According to r2SCAN molecular dynamics, a PKA on the Ga sublattice of gallium(III) antimonide (F-43m, no. 216) (4 Sb nearest neighbours, 144-atom supercell at 0 K, initial velocity ~3° from [100] and 53° from the vector to one of those neighbours, aimed to miss the Sb atom 4.7 Å ahead by 2.0 Å) (remark: not checked against measurements; from the kinematics of one head-on collision with a free atom) has an E_min of Xe ions to transfer Ed (any surviving defect) of 13.8 eV and a minimum incident electron energy to transfer the threshold displacement energy (any surviving defect) of 306 keV.